Computed values

decomposition of adsorbed Al(CH3CH(CH2)CH3)Cl2 to adsorbed AlCl2 and CH3CH(CH2)CH3 on aluminum-terminated NiAl(100) by optB88-vdW//rev-vdW-DF2 (remark: this method puts whole depositions too far uphill) → reaction energy relative to isolated adsorbed species, without coadsorbate interactions 0.12 eV
Al–As bond oxidation in AlCl2(H2O)-AsH2 (AlAs cluster model) by aqueous H2O2, stepwise oxidation mechanism, 3 additional explicit waters, etchant concentration 1 mol/L by PBE0-D3(BJ)/SMD//B3LYP-D4 (remark: this method missed its lab check; B3LYP-D4 and ωB97M-V disagree, so the saddle may be misplaced; the metal has fewer neighbors than in many solids, so may react far more easily than its film; the metal may hold too few waters; ωB97M-V's barriers on metals are below measured ones) → ΔG‡ at 25 °C (maximum rise in G from the reactants or any prior minimum) 70.4 kJ mol⁻¹, per-bond log10 TST rate (rate in s⁻¹) for 1 M etchant at T = 25 °C 0.5
In-Ga-Zn oxide (amorphous, 2:3:1 metal atomic ratio), O atom (neighbours Ga at 1.86 Å (which has 5 O), Zn at 2.03 Å (5 O), In at 2.10 Å (6 O); 2.85 Å from the defect) at interstitial H (charge -1; as H on metal; nearest metals Zn at 1.7 Å, Zn at 2.0 Å, In at 2.4 Å, In at 2.8 Å and Ga at 3.6 Å) by HSE06 ΔSCF on r2SCAN geometries (remark: not checked against measurements; a learned potential made the glass; usually not the lowest form at this charge; includes a lasting rearrangement of the glass; without the cell's charged background, about 0.2 eV higher per unit of positive charge) → ΔBE(O 1s) relative to the O mean in the defect-free film -1.15 eV
bare cubic TaN(100), distorted, N atom (bonded to 2 C and Sn; N-C 1.43 to 1.44 Å, N-Sn 2.13 Å) of intact adsorbed Sn(NMe2)4, coverage 0.65 per nm² by r2SCAN ΔSCF on r2SCAN+rVV10 geometries (remark: not checked against measurements; the thin slab distorts; the surface is metastable, as it has a lower form; the slab is probably too thin, so it may be 0.4 eV off; at best metastable, as a reacted form is lower) → N 1s BE shift vs. N bonded to 2 C and Sn in Sn(NMe2)4(g) (WF of adsorbate-free surface added) -1.29 eV, N 1s initial-state CLS (vs. N bonded to 2 C and Sn in gas-phase TDMASn, adsorbate-free surface work function added) 0.78 eV, final-state (screening) part of the N 1s shift (relative to N bonded to 2 C and Sn in gaseous Sn(NMe2)4, after adding the adsorbate-free surface's work function) -2.07 eV